Relaxed structures from a DFT study of W on Hf's site next to interstitial H in HfO2 (P21/c)

They can include metastable forms and reference structures, such as a clean host or a free molecule. Learned potentials proposed many of the starting structures, and made any amorphous part.

A periodic cell (HHf47O96W, charge +1, net moment 2 μB), relaxed in HSE06:
145
Lattice="-4.2489 10.3633 -5.2169 4.2489 10.3633 5.2169 11.0918 -5.1816 -5.2374" pbc="T T T"
Hf 7.669 5.311 -8.873
O 6.171 6.538 -7.897
O 6.649 3.85 -7.728
O 6.695 9.002 -7.743
O 8.486 11.237 -7.058
O 8.465 0.853 -7.04
O 3.356 6.045 -7.03
O 8.448 6.038 -7.029
Hf 5.109 10.117 -6.76
Hf 5.065 4.968 -6.736
Hf 7.302 2.363 -6.31
W 7.27 7.545 -6.281
Hf 2.19 7.561 -6.315
O 9.029 3.444 -6.063
O 8.966 8.619 -6.069
O 9.041 -1.735 -6.042
O 3.904 3.452 -6.025
O -1.205 8.633 -6.028
O 3.906 8.646 -6.027
O 10.852 1.25 -5.354
O 10.848 6.434 -5.359
O 10.844 11.6 -5.353
O 10.908 -3.942 -5.321
O 5.734 1.247 -5.338
O 0.62 6.449 -5.337
O 5.719 6.44 -5.335
O 0.613 11.639 -5.331
O 5.735 11.598 -5.346
O 6.214 3.918 -5.123
O 1.101 9.117 -5.118
O 6.248 9.079 -5.141
O 8.026 6.891 -4.5
O 8.048 1.717 -4.434
O 2.932 6.905 -4.424
O 2.923 12.091 -4.427
O 8.039 12.07 -4.442
Hf 9.766 2.805 -4.158
Hf 9.758 7.977 -4.169
O -2.249 12.244 -4.249
Hf 9.741 13.147 -4.158
Hf 9.761 -2.382 -4.147
Hf 4.647 2.796 -4.139
Hf -0.468 7.992 -4.142
Hf 4.653 7.982 -4.149
Hf -0.302 13.219 -4.14
Hf 4.654 13.165 -4.144
Hf 6.878 0.208 -3.705
Hf 11.989 0.228 -3.721
Hf 1.759 5.407 -3.709
Hf 6.864 5.382 -3.715
Hf 11.987 5.39 -3.718
Hf 1.768 10.568 -3.697
Hf 6.87 10.567 -3.709
Hf 11.974 10.572 -3.719
H -2.614 12.959 -3.696
Hf 6.872 15.754 -3.711
O -1.637 9.559 -3.459
O 8.607 -0.879 -3.429
O 3.473 4.31 -3.419
O 8.592 4.315 -3.442
O 3.479 9.492 -3.421
O 8.586 9.475 -3.432
O 3.489 14.681 -3.424
O 8.603 14.678 -3.424
O 10.417 6.516 -2.752
O 5.312 1.326 -2.726
O 10.424 1.325 -2.747
O 0.187 6.517 -2.729
O 5.303 6.509 -2.734
O 0.204 11.719 -2.731
O 5.304 11.693 -2.733
O 10.416 11.7 -2.737
O 5.309 16.88 -2.737
O 5.79 -1.334 -2.511
O 0.671 3.85 -2.508
O 5.788 3.842 -2.514
O 10.897 3.844 -2.519
O 0.651 9.035 -2.509
O 5.787 9.025 -2.515
O 10.9 9.025 -2.525
O 0.699 14.224 -2.515
O 5.792 14.204 -2.508
O 7.634 0.859 -1.824
O 2.495 6.049 -1.814
O 12.732 6.05 -1.827
O 7.628 6.07 -1.847
O 2.501 11.226 -1.81
O 7.617 11.233 -1.826
O 2.51 16.423 -1.81
O 2.479 0.866 -1.736
Hf 4.216 -0.217 -1.525
Hf -0.906 4.975 -1.531
Hf 4.216 4.974 -1.543
Hf 9.336 4.969 -1.547
Hf 4.222 10.146 -1.53
Hf 9.334 10.143 -1.543
Hf -0.918 10.169 -1.526
Hf -0.915 15.315 -1.532
Hf 4.229 15.331 -1.534
Hf 1.308 2.418 -1.136
Hf 6.469 2.363 -1.117
Hf 11.542 2.371 -1.109
Hf 1.321 7.565 -1.096
Hf 6.444 7.56 -1.103
Hf 11.557 7.556 -1.109
Hf 1.333 12.732 -1.088
Hf 6.437 12.731 -1.093
Hf 1.32 17.914 -1.084
O 3.065 3.443 -0.793
O 8.169 3.458 -0.827
O 13.262 3.456 -0.826
O 3.044 8.642 -0.811
O 8.159 8.653 -0.809
O 3.041 13.828 -0.814
O 4.88 6.445 -0.123
O 9.994 6.437 -0.132
O 4.869 11.619 -0.116
O 0.259 3.913 0.109
O 10.47 3.917 0.096
O 5.401 3.953 0.092
O 0.238 9.106 0.108
O 5.357 9.113 0.11
O 10.481 9.102 0.094
O 0.205 14.276 0.093
O 5.351 14.294 0.101
O 0.221 19.444 0.121
O 2.074 6.898 0.791
O 7.196 6.915 0.785
O 12.309 6.89 0.784
O 2.064 12.085 0.795
O 7.172 12.081 0.814
O 2.053 17.28 0.817
Hf 3.788 7.986 1.078
Hf 8.911 7.997 1.073
Hf 3.781 13.171 1.067
Hf 6.037 5.431 1.52
Hf 6.001 10.571 1.53
O 2.616 4.274 1.795
O 2.617 9.494 1.806
O 7.723 9.502 1.812
O 2.609 14.679 1.794
O 4.439 6.512 2.493
O 4.439 11.709 2.498
O 4.919 9.03 2.726
Hf 3.351 10.142 3.698

A periodic cell (HHf47O96W, net moment 1 μB), relaxed in HSE06:
145
Lattice="-4.2489 10.3633 -5.2169 4.2489 10.3633 5.2169 11.0918 -5.1816 -5.2374" pbc="T T T"
Hf 7.698 5.401 -8.919
O 6.157 6.524 -7.907
O 6.654 3.849 -7.735
O 6.656 9.035 -7.727
O 8.49 0.88 -7.051
O 8.487 6.072 -7.055
O 3.363 6.016 -7.02
O 8.488 11.242 -7.045
Hf 5.084 10.148 -6.754
Hf 5.091 4.959 -6.744
Hf 7.315 2.374 -6.326
Hf 2.22 7.518 -6.303
Hf 7.298 7.56 -6.309
O 9 -1.694 -6.016
O 3.913 3.442 -6.027
O 9.024 3.476 -6.042
O 3.922 8.627 -6.033
O 9.02 8.649 -6.033
O -1.202 8.686 -6.029
O 10.85 1.269 -5.353
O 10.858 6.446 -5.356
O 10.86 11.621 -5.354
O 10.673 -3.946 -5.25
O 5.745 1.262 -5.348
O 0.624 6.432 -5.337
O 5.735 6.433 -5.325
O 0.636 11.593 -5.343
O 5.745 11.624 -5.344
O 6.221 3.924 -5.119
O 1.133 9.089 -5.124
O 6.219 9.108 -5.112
O 8.056 1.728 -4.436
O 2.936 6.895 -4.415
O 8.05 6.896 -4.429
O -2.252 12.101 -4.449
O 2.936 12.089 -4.421
O 8.054 12.087 -4.428
Hf 9.778 -2.372 -4.154
Hf 9.778 2.816 -4.156
Hf -0.494 13.166 -4.168
Hf 9.769 13.174 -4.161
Hf 4.655 2.803 -4.141
Hf -0.465 7.995 -4.136
Hf 4.654 7.979 -4.135
Hf 9.767 7.987 -4.149
Hf 4.659 13.17 -4.145
Hf 6.898 0.218 -3.727
Hf 11.98 0.225 -3.715
Hf 1.748 5.38 -3.689
Hf 6.869 5.393 -3.701
Hf 12.002 5.405 -3.713
Hf 1.762 10.587 -3.696
Hf 6.874 10.579 -3.706
Hf 11.989 10.579 -3.709
Hf 6.88 15.762 -3.713
O 8.595 -0.85 -3.419
O 3.487 4.319 -3.432
O 8.592 4.308 -3.426
O -1.643 9.506 -3.424
O 3.476 9.495 -3.424
O 8.589 9.494 -3.425
O 3.474 14.671 -3.425
O 8.599 14.678 -3.426
O 5.302 1.312 -2.731
O 10.42 1.343 -2.736
O 0.188 6.527 -2.727
O 5.305 6.509 -2.723
O 10.423 6.515 -2.743
O 0.183 11.707 -2.742
O 5.305 11.696 -2.732
O 10.42 11.7 -2.742
O 5.309 16.87 -2.734
O 5.835 -1.366 -2.517
O 5.786 3.832 -2.508
O 0.673 3.858 -2.516
O 10.912 3.851 -2.518
O 0.671 9.037 -2.511
O 5.782 9.024 -2.505
O 10.897 9.031 -2.514
O 0.669 14.218 -2.504
O 5.788 14.201 -2.51
O 7.603 0.864 -1.812
O 2.491 6.048 -1.805
O 7.619 6.047 -1.819
O 12.736 6.068 -1.826
O 2.498 11.238 -1.817
O 7.608 11.228 -1.808
O 2.51 16.42 -1.822
O 2.477 0.739 -1.706
Hf 4.377 -0.266 -1.54
Hf -0.878 4.946 -1.524
Hf 4.181 4.929 -1.527
Hf 9.342 4.967 -1.546
Hf 4.215 10.146 -1.542
Hf 9.331 10.147 -1.537
Hf -0.896 10.16 -1.534
Hf -0.897 15.324 -1.526
Hf 4.223 15.326 -1.536
H 2.072 0.011 -1.212
Hf 6.448 2.383 -1.092
Hf 11.568 2.384 -1.104
Hf 6.432 7.537 -1.101
Hf 1.32 7.56 -1.094
Hf 11.558 7.563 -1.095
Hf 6.439 12.741 -1.093
Hf 1.33 12.75 -1.088
Hf 1.331 17.907 -1.094
W 1.204 2.37 -1.003
O 3.013 3.409 -0.839
O 8.161 3.463 -0.815
O 13.291 3.471 -0.825
O 3.048 8.641 -0.812
O 8.149 8.638 -0.819
O 3.049 13.83 -0.802
O 4.867 6.422 -0.117
O 9.98 6.437 -0.135
O 4.879 11.609 -0.119
O 5.329 3.907 0.104
O 10.474 3.929 0.094
O 0.25 3.96 0.106
O 0.248 9.116 0.106
O 5.356 9.103 0.102
O 10.455 9.116 0.094
O 0.242 14.29 0.111
O 5.363 14.279 0.098
O 0.277 19.471 0.101
O 2.067 6.911 0.801
O 7.178 6.897 0.789
O 12.256 6.94 0.818
O 2.082 12.085 0.797
O 7.182 12.075 0.832
O 2.083 17.26 0.786
Hf 3.778 7.987 1.082
Hf 8.898 7.976 1.058
Hf 3.802 13.177 1.1
Hf 5.999 5.39 1.513
Hf 6.002 10.556 1.466
O 2.605 4.305 1.801
O 2.634 9.504 1.806
O 7.75 9.5 1.805
O 2.6 14.661 1.812
O 4.443 6.528 2.494
O 4.472 11.709 2.507
O 4.962 9.051 2.723
Hf 3.387 10.188 3.707

A periodic cell (HHf47O96W, charge +1, net moment 2 μB), relaxed in HSE06:
145
Lattice="-4.2489 10.3633 -5.2169 4.2489 10.3633 5.2169 11.0918 -5.1816 -5.2374" pbc="T T T"
Hf 7.726 5.383 -8.931
O 6.165 6.509 -7.95
O 6.65 3.842 -7.731
O 6.649 9.025 -7.731
O 8.49 6.07 -7.063
O 8.496 0.859 -7.04
O 3.357 6.049 -7.03
O 8.479 11.234 -7.043
Hf 5.078 4.974 -6.76
Hf 5.084 10.146 -6.746
Hf 7.331 2.363 -6.333
Hf 2.183 7.565 -6.312
Hf 7.306 7.56 -6.319
O 9.017 -1.718 -6.027
O 3.926 3.443 -6.009
O 9.031 3.458 -6.044
O -1.2 8.626 -6.042
O 3.906 8.642 -6.028
O 9.021 8.653 -6.025
O 10.83 -3.923 -5.334
O 10.846 1.235 -5.345
O 5.724 1.276 -5.33
O 0.622 6.432 -5.333
O 5.742 6.445 -5.339
O 10.856 6.438 -5.348
O 0.618 11.616 -5.338
O 5.731 11.619 -5.332
O 10.845 11.611 -5.337
O 6.263 3.953 -5.124
O 1.1 9.106 -5.108
O 6.219 9.113 -5.107
O -2.203 12.073 -4.479
O 8.034 1.728 -4.426
O 2.936 6.898 -4.425
O 8.058 6.915 -4.431
O 2.926 12.085 -4.422
O 8.034 12.081 -4.402
Hf 9.764 -2.381 -4.148
Hf 9.765 2.802 -4.143
Hf 4.809 2.856 -4.139
Hf -0.463 7.987 -4.137
Hf 4.65 7.986 -4.139
Hf 9.773 7.998 -4.143
Hf -0.472 13.159 -4.148
Hf 4.643 13.171 -4.149
Hf 9.758 13.16 -4.138
Hf 6.878 0.205 -3.696
Hf 11.981 0.204 -3.708
H 2.497 2.595 -3.695
Hf 1.76 5.409 -3.7
Hf 6.899 5.431 -3.696
Hf 11.983 5.391 -3.71
Hf 1.758 10.572 -3.697
Hf 6.863 10.571 -3.687
Hf 11.988 10.572 -3.705
Hf 6.87 15.77 -3.708
O 8.59 -0.871 -3.42
O 3.477 4.274 -3.421
O 8.6 4.318 -3.423
O -1.638 9.496 -3.421
O 3.479 9.494 -3.411
O 8.585 9.502 -3.405
O 3.471 14.679 -3.422
O 8.584 14.673 -3.419
O 10.414 1.33 -2.732
O 5.315 1.356 -2.73
O 0.194 6.507 -2.726
O 5.301 6.512 -2.724
O 10.42 6.517 -2.736
O 0.187 11.698 -2.731
O 5.301 11.709 -2.718
O 10.423 11.69 -2.725
O 5.298 16.881 -2.729
O 5.762 -1.328 -2.509
O 0.714 3.821 -2.505
O 10.903 3.841 -2.507
O 5.809 3.861 -2.515
O 0.667 9.026 -2.498
O 5.781 9.03 -2.49
O 10.9 9.03 -2.51
O 0.671 14.207 -2.504
O 5.782 14.213 -2.508
O 2.467 0.857 -1.791
O 7.612 0.863 -1.809
O 12.716 6.045 -1.812
O 2.505 6.056 -1.82
O 7.621 6.06 -1.809
O 2.502 11.232 -1.806
O 2.484 16.398 -1.802
O 7.59 11.23 -1.736
Hf 4.193 -0.194 -1.525
Hf -0.872 4.935 -1.522
Hf 4.196 4.952 -1.532
Hf 9.34 4.968 -1.533
Hf 4.213 10.142 -1.518
Hf 9.327 10.146 -1.524
Hf -0.894 10.151 -1.526
Hf -0.896 15.325 -1.522
Hf 4.205 15.338 -1.531
Hf 6.444 2.369 -1.088
Hf 11.548 2.368 -1.093
Hf 1.312 7.552 -1.088
Hf 6.43 7.551 -1.083
Hf 11.55 7.561 -1.097
Hf 1.327 12.738 -1.088
Hf 6.419 12.782 -1.135
Hf 1.321 17.908 -1.072
W 1.29 2.364 -1.043
O 2.985 3.438 -0.831
O 8.152 3.465 -0.813
O 13.264 3.453 -0.807
O 3.032 8.638 -0.805
O 8.154 8.633 -0.81
O 3.06 13.811 -0.804
O 4.863 6.419 -0.115
O 9.98 6.449 -0.119
O 4.927 11.603 -0.083
O 0.267 3.898 0.097
O 5.316 3.913 0.094
O 10.462 3.931 0.102
O 0.24 9.099 0.117
O 5.332 9.08 0.121
O 10.461 9.118 0.099
O 0.251 14.284 0.115
O 5.37 14.277 0.109
O 0.233 19.463 0.115
O 2.058 6.888 0.796
O 7.164 6.917 0.817
O 12.292 6.905 0.794
O 2.079 12.072 0.805
O 2.067 17.262 0.804
O 7.111 12.244 0.969
Hf 3.76 7.965 1.08
Hf 8.891 7.992 1.075
Hf 3.78 13.163 1.091
Hf 5.993 5.39 1.519
Hf 5.936 10.493 1.582
O 2.605 4.293 1.806
O 2.622 9.497 1.814
O 7.723 9.559 1.759
O 2.626 14.666 1.809
O 4.435 6.518 2.501
O 4.439 11.72 2.558
O 4.917 9.032 2.727
Hf 3.333 10.15 3.719

A periodic cell (HHf47O96W, net moment 1 μB), relaxed in HSE06:
145
Lattice="-4.2489 10.3633 -5.2169 4.2489 10.3633 5.2169 11.0918 -5.1816 -5.2374" pbc="T T T"
Hf 7.743 5.409 -8.977
O 6.176 6.51 -7.979
O 6.66 3.857 -7.745
O 6.655 9.028 -7.748
O 8.471 0.882 -7.05
O 8.506 6.093 -7.107
O 8.485 11.237 -7.056
O 3.372 6.057 -7.044
Hf 5.087 4.965 -6.765
Hf 5.086 10.146 -6.767
Hf 7.305 2.381 -6.328
Hf 2.193 7.555 -6.315
Hf 7.307 7.557 -6.335
O 9.01 -1.709 -6.031
O 3.906 3.467 -6.03
O 9.02 3.478 -6.048
O -1.162 8.562 -6.045
O 3.907 8.649 -6.033
O 9.015 8.654 -6.034
O 10.862 -3.917 -5.383
O 5.743 6.44 -5.358
O 10.855 6.436 -5.36
O 10.85 11.618 -5.355
O 10.853 1.245 -5.346
O 5.747 1.258 -5.347
O 0.632 6.426 -5.332
O 0.616 11.623 -5.341
O 5.735 11.62 -5.348
O 6.221 3.927 -5.126
O 1.107 9.108 -5.107
O 6.221 9.105 -5.127
O 8.06 6.881 -4.459
O -2.205 12.126 -4.53
O 8.051 1.721 -4.438
O 2.938 6.903 -4.429
O 2.931 12.083 -4.431
O 8.052 12.074 -4.444
Hf 9.783 -2.382 -4.175
Hf 9.765 2.808 -4.152
Hf 9.763 7.988 -4.154
Hf 9.765 13.169 -4.156
Hf 4.659 2.806 -4.15
Hf -0.464 7.978 -4.137
Hf 4.651 7.993 -4.147
Hf -0.462 13.174 -4.149
Hf 4.651 13.168 -4.145
Hf 6.874 0.213 -3.71
Hf 11.995 0.208 -3.725
Hf 1.759 5.403 -3.696
Hf 6.874 5.399 -3.713
Hf 11.987 5.398 -3.716
Hf 1.761 10.579 -3.7
Hf 6.872 10.579 -3.712
Hf 11.978 10.582 -3.714
Hf 6.873 15.761 -3.71
O -1.623 9.518 -3.451
O 8.597 -0.873 -3.436
O 3.486 4.32 -3.428
O 8.586 4.306 -3.424
O 3.478 9.494 -3.415
O 8.58 9.478 -3.421
O 3.475 14.668 -3.42
O 8.585 14.665 -3.427
O 5.293 1.329 -2.726
O 10.423 1.334 -2.744
O 0.192 6.526 -2.721
O 5.308 6.517 -2.74
O 10.417 6.517 -2.743
O 0.189 11.706 -2.738
O 5.303 11.696 -2.727
O 10.409 11.702 -2.742
O 5.304 16.875 -2.731
H 2.177 2.529 -2.581
O 5.791 -1.34 -2.507
O 5.79 3.846 -2.51
O 10.897 3.848 -2.515
O 0.623 3.892 -2.464
O 0.67 9.037 -2.497
O 5.785 9.031 -2.503
O 10.894 9.031 -2.513
O 0.675 14.209 -2.504
O 5.785 14.207 -2.501
O 7.618 0.875 -1.828
O 2.511 6.072 -1.823
O 7.62 6.066 -1.828
O 12.725 6.053 -1.829
O 2.501 11.237 -1.812
O 7.621 11.242 -1.838
O 2.493 16.393 -1.811
O 2.395 0.687 -1.659
Hf 4.209 -0.232 -1.508
Hf -0.906 4.965 -1.512
Hf 4.218 4.978 -1.545
Hf 9.331 4.966 -1.539
Hf 9.331 10.15 -1.537
Hf -0.894 10.156 -1.54
Hf 4.223 10.154 -1.521
Hf -0.892 15.328 -1.527
Hf 4.221 15.324 -1.529
W 1.367 2.389 -1.155
Hf 6.437 2.371 -1.103
Hf 11.555 2.372 -1.109
Hf 1.326 7.562 -1.088
Hf 6.443 7.563 -1.093
Hf 11.551 7.555 -1.102
Hf 1.329 12.742 -1.089
Hf 6.443 12.73 -1.089
Hf 1.331 17.913 -1.094
O 3.003 3.496 -0.807
O 8.149 3.469 -0.812
O 13.268 3.466 -0.824
O 3.047 8.648 -0.807
O 8.153 8.654 -0.801
O 3.049 13.824 -0.802
O 4.879 6.444 -0.126
O 9.986 6.44 -0.126
O 4.874 11.627 -0.096
O 0.293 3.892 0.08
O 5.328 3.924 0.097
O 10.464 3.924 0.098
O 0.24 9.104 0.112
O 5.361 9.121 0.12
O 10.465 9.106 0.101
O 0.237 14.286 0.11
O 5.36 14.278 0.127
O 0.241 19.467 0.103
O 2.074 6.899 0.795
O 7.184 6.901 0.797
O 12.307 6.891 0.777
O 7.235 12.024 0.761
O 2.07 12.088 0.803
O 2.058 17.272 0.807
Hf 3.791 7.993 1.08
Hf 8.9 7.992 1.082
Hf 3.782 13.182 1.094
Hf 6.008 5.395 1.515
Hf 6.016 10.586 1.553
O 2.611 4.298 1.81
O 2.619 9.506 1.797
O 7.724 9.495 1.816
O 2.6 14.682 1.802
O 4.443 6.509 2.485
O 4.446 11.733 2.535
O 4.906 9.015 2.713
Hf 3.359 10.152 3.694

A periodic cell (HHf47O96W, charge -1, net moment 2 μB), relaxed in HSE06:
145
Lattice="-4.2489 10.3633 -5.2169 4.2489 10.3633 5.2169 11.0918 -5.1816 -5.2374" pbc="T T T"
Hf 7.735 5.391 -8.926
O 6.156 6.523 -7.919
O 6.655 3.846 -7.728
O 6.661 9.038 -7.725
O 8.492 0.867 -7.046
O 3.36 6.042 -7.022
O 8.443 5.98 -6.967
O 8.467 11.216 -7.025
Hf 5.094 4.97 -6.748
Hf 5.088 10.148 -6.748
Hf 7.32 2.361 -6.324
Hf 2.196 7.549 -6.296
Hf 7.31 7.545 -6.32
O 9.05 3.43 -6.051
O 9.042 8.618 -6.069
O 8.995 -1.693 -6.007
O 3.917 3.464 -6.04
O 3.913 8.635 -6.026
O -1.21 8.679 -6.021
O 5.748 1.252 -5.351
O 10.697 -3.904 -5.291
O 10.864 1.228 -5.345
O 0.614 6.436 -5.329
O 5.732 6.433 -5.322
O 10.86 6.436 -5.335
O 0.612 11.613 -5.312
O 5.732 11.622 -5.343
O 10.854 11.617 -5.343
O 6.22 3.92 -5.11
O 1.117 9.104 -5.105
O 6.219 9.101 -5.119
O 8.053 1.721 -4.428
O 2.926 6.905 -4.405
O 8.037 6.915 -4.413
O 2.929 12.089 -4.415
O 8.036 12.085 -4.436
Hf 9.771 -2.362 -4.134
Hf 4.65 2.8 -4.146
Hf 9.774 2.798 -4.15
Hf -0.452 7.998 -4.131
Hf 4.645 7.976 -4.133
Hf 9.766 7.984 -4.147
O -2.299 12.329 -4.071
Hf -0.45 13.198 -4.088
Hf 4.65 13.175 -4.145
Hf 9.753 13.168 -4.146
Hf 6.882 0.216 -3.708
Hf 11.997 0.198 -3.727
Hf 1.734 5.365 -3.678
Hf 6.862 5.395 -3.696
Hf 11.998 5.402 -3.703
Hf 1.756 10.581 -3.688
Hf 6.868 10.575 -3.716
Hf 11.994 10.582 -3.7
Hf 6.873 15.766 -3.705
O 8.59 -0.857 -3.406
O 3.473 4.297 -3.411
O 8.591 4.308 -3.433
O -1.614 9.537 -3.428
O 3.48 9.501 -3.418
O 8.595 9.499 -3.445
O 3.47 14.676 -3.416
O 8.589 14.681 -3.425
O 5.344 1.334 -2.74
O 10.424 1.334 -2.74
O 0.191 6.546 -2.718
O 5.293 6.505 -2.714
O 10.418 6.516 -2.736
O 0.198 11.707 -2.7
O 5.303 11.698 -2.735
O 10.417 11.698 -2.736
O 5.304 16.882 -2.728
O 0.64 3.902 -2.57
O 5.796 -1.337 -2.502
O 5.778 3.843 -2.493
O 10.9 3.848 -2.515
O 0.678 9.041 -2.494
O 5.786 9.024 -2.506
O 10.887 9.027 -2.505
O 0.688 14.218 -2.48
O 5.783 14.214 -2.522
O 2.676 1.016 -1.978
O 7.619 0.872 -1.802
O 2.483 6.022 -1.778
O 7.614 6.048 -1.816
O 12.727 6.056 -1.818
O 2.509 11.239 -1.802
O 7.619 11.234 -1.846
O 2.508 16.43 -1.807
Hf 4.245 -0.214 -1.547
Hf -0.854 4.912 -1.528
Hf 4.171 4.908 -1.505
Hf 9.334 4.967 -1.542
Hf 4.223 10.147 -1.527
Hf 9.328 10.145 -1.54
Hf -0.895 10.153 -1.508
Hf -0.892 15.346 -1.512
Hf 4.22 15.33 -1.53
Hf 6.435 2.374 -1.087
Hf 11.558 2.377 -1.109
Hf 6.422 7.543 -1.093
Hf 1.322 7.555 -1.083
Hf 11.559 7.561 -1.09
Hf 1.343 12.745 -1.06
Hf 6.447 12.74 -1.114
Hf 1.327 17.935 -1.078
W 1.407 2.045 -0.813
O 3.045 3.35 -0.787
O 8.154 3.463 -0.815
O 13.267 3.462 -0.832
O 3.048 8.638 -0.813
O 8.149 8.639 -0.823
O 3.051 13.838 -0.789
H 1.574 0.394 -0.383
O 4.858 6.427 -0.108
O 9.981 6.435 -0.129
O 4.881 11.626 -0.118
O 0.26 3.881 0.112
O 5.357 3.93 0.118
O 10.465 3.929 0.094
O 0.245 9.107 0.117
O 5.353 9.106 0.103
O 10.455 9.109 0.104
O 0.238 14.287 0.123
O 5.375 14.285 0.08
O 0.198 19.434 0.131
O 7.221 12.054 0.713
O 2.052 6.939 0.82
O 7.181 6.895 0.788
O 12.268 6.928 0.812
O 2.086 12.08 0.814
O 2.076 17.278 0.806
Hf 3.788 7.995 1.087
Hf 8.899 7.986 1.071
Hf 3.824 13.18 1.116
Hf 6.002 5.408 1.525
Hf 6.021 10.61 1.507
O 2.699 4.435 1.771
O 2.628 9.505 1.811
O 7.727 9.476 1.796
O 2.573 14.641 1.815
O 4.451 6.543 2.511
O 4.476 11.69 2.514
O 4.948 9.049 2.729
Hf 3.381 10.166 3.702

A periodic cell (HHf47O96W, charge -2, net moment 1 μB), relaxed in HSE06:
145
Lattice="-4.2489 10.3633 -5.2169 4.2489 10.3633 5.2169 11.0918 -5.1816 -5.2374" pbc="T T T"
Hf 7.73 5.448 -8.993
O 6.172 6.534 -7.886
O 6.645 3.853 -7.733
O 6.65 9.031 -7.732
O 8.516 6.114 -7.113
O 8.479 11.239 -7.054
O 8.484 0.871 -7.035
O 3.359 6.044 -7.022
Hf 5.093 4.971 -6.753
Hf 5.081 10.15 -6.781
Hf 7.308 2.381 -6.33
Hf 2.197 7.557 -6.319
Hf 7.296 7.557 -6.319
O 8.983 -1.727 -6.038
O 3.911 3.465 -6.046
O 9.009 3.495 -6.041
O -1.149 8.542 -6.044
O 3.91 8.655 -6.037
O 9.006 8.66 -6.014
O 5.768 1.265 -5.36
O 10.844 1.285 -5.369
O 10.846 6.445 -5.364
O 0.617 11.622 -5.353
O 5.739 11.621 -5.354
O 10.854 11.609 -5.351
O 0.642 6.421 -5.337
O 5.73 6.438 -5.322
O 10.599 -4.061 -5.166
O 6.216 3.923 -5.115
O 1.112 9.109 -5.105
O 6.216 9.105 -5.122
O -2.192 12.061 -4.58
O 8.056 6.872 -4.451
O 8.055 1.73 -4.437
O 2.929 6.951 -4.43
O 2.941 12.073 -4.432
O 8.057 12.072 -4.446
Hf 9.789 -2.402 -4.179
Hf 4.627 2.804 -4.152
Hf 9.768 2.816 -4.158
Hf -0.524 13.168 -4.167
Hf 9.773 13.178 -4.154
Hf -0.469 7.978 -4.131
Hf 4.65 8.008 -4.14
Hf 9.762 7.982 -4.15
Hf 4.655 13.17 -4.15
Hf 6.879 0.222 -3.715
Hf 11.974 0.2 -3.74
Hf 1.776 5.413 -3.725
Hf 6.858 5.398 -3.7
Hf 11.994 5.396 -3.701
Hf 1.755 10.589 -3.699
Hf 6.876 10.582 -3.723
Hf 11.997 10.568 -3.705
Hf 6.868 15.767 -3.707
O 3.566 4.432 -3.498
O 8.585 -0.857 -3.431
O 8.573 4.307 -3.422
O -1.633 9.492 -3.437
O 3.477 9.502 -3.403
O 8.576 9.468 -3.422
O 3.473 14.658 -3.411
O 8.583 14.677 -3.424
O 10.42 1.331 -2.758
O 5.297 1.331 -2.734
H 2.604 2.572 -2.736
O 0.195 6.518 -2.729
O 10.392 6.513 -2.746
O 5.325 6.561 -2.726
O 0.195 11.695 -2.738
O 5.306 11.699 -2.732
O 10.425 11.695 -2.747
O 5.297 16.877 -2.727
O 0.673 3.902 -2.554
O 5.806 -1.342 -2.507
O 10.876 3.837 -2.516
O 5.789 3.852 -2.492
O 0.674 9.037 -2.498
O 10.884 9.026 -2.506
O 5.787 9.054 -2.497
O 0.659 14.207 -2.491
O 5.785 14.208 -2.519
O 2.521 6.097 -1.852
O 7.643 11.256 -1.894
O 7.616 0.887 -1.827
O 12.654 6.006 -1.785
O 7.608 6.065 -1.815
O 2.508 11.251 -1.813
O 2.494 16.382 -1.806
O 2.414 0.614 -1.691
Hf 4.227 -0.255 -1.524
W 1.575 2.409 -1.473
Hf -0.891 4.931 -1.507
Hf 4.237 5.011 -1.532
Hf 9.324 4.968 -1.54
Hf -0.898 10.162 -1.548
Hf 4.224 10.157 -1.507
Hf 9.331 10.156 -1.539
Hf -0.901 15.323 -1.52
Hf 4.223 15.313 -1.524
Hf 6.424 2.38 -1.095
Hf 11.566 2.375 -1.111
Hf 11.536 7.547 -1.09
Hf 1.325 7.558 -1.092
Hf 6.435 7.584 -1.078
Hf 1.329 12.743 -1.08
Hf 6.457 12.722 -1.11
Hf 1.325 17.912 -1.098
O 13.266 3.447 -0.801
O 8.15 3.468 -0.809
O 3.031 8.668 -0.794
O 8.148 8.66 -0.806
O 3.05 13.826 -0.782
O 3.049 3.627 -0.727
O 9.957 6.432 -0.128
O 4.88 6.452 -0.117
O 4.878 11.657 -0.101
O 5.373 3.918 0.122
O 10.465 3.927 0.096
O 0.188 3.961 0.102
O 0.234 9.117 0.11
O 5.336 9.139 0.116
O 10.444 9.119 0.102
O 0.238 14.281 0.122
O 5.393 14.278 0.095
O 0.285 19.426 0.114
O 7.325 11.927 0.624
O 2.083 6.87 0.776
O 7.179 6.897 0.8
O 12.226 6.953 0.828
O 2.064 12.075 0.805
O 2.075 17.244 0.808
Hf 3.786 8.012 1.098
Hf 8.89 7.998 1.085
Hf 3.824 13.145 1.111
Hf 6.001 5.384 1.522
Hf 6.008 10.673 1.606
O 2.566 9.453 1.826
O 7.728 9.479 1.814
O 2.599 14.646 1.824
O 2.57 4.268 1.853
O 4.434 6.495 2.486
O 4.223 11.63 2.555
O 4.901 8.991 2.717
Hf 3.37 10.175 3.744
